* Hf2Zr4Ni5Ru (space group I4mm): PBEsol (remark: doubtful: the cell and its end members may not have kept one structure) excess enthalpy over a mechanical mixture of P4/mmm HfZr2Ru3 and P4/mmm HfZr2Ni3 12.78 meV per atom
* Hf2Zr4Ni3Ru3 (space group I4/mmm, no. 139): HSEsol (remark: doubtful: the cell and its end members may not have kept one structure) excess enthalpy over a mechanical mixture of P4/mmm HfZr2Ru3 and P4/mmm HfZr2Ni3 53.95 meV per atom